strontium carbonate (space group R3m, #160); HSE06+BSE; exciton binding energy (lowest direct state) 2.168 eV; refractive index at 589 nm including excitonic effects 1.761 [measured: SrCO3 (aragonite type, Pnma): refractive index 1.62 (average over the principal directions)]